Hf2SnO6 (P-3m1); PBEsol; volume per atom 10.8 Å³/atom
Pb2MoWO8 (I-4), -3% uniaxial strain along [110], other dimensions held; HSE06@PBE; theoretical E$_{g}$ 3.79 eV
WMoS$_{2}$Se$_{2}$ (P-6m2); GFN1-xTB (tight binding); bulk modulus B$_{0}$ 54 GPa
cubic BaSnO3 (Pm-3m), started as Pm-3m; PBE; theoretical E$_{g}$ 0.50 eV; vs experiment: band gap = 3.2 eV (perovskite)